Ta₂Nb₂Ru (space group C2/m, No. 12) by rVV10 → density of states within about 0.4 eV of the Fermi level 0.637 states/eV per atom